Crystal	Symmetry	Functional	Net magnetic moment [μB per atom]
O2FeF6	P-1	r2SCAN+rVV10	0.00
Ba2SrGa	P4/mmm	r2SCAN	0.00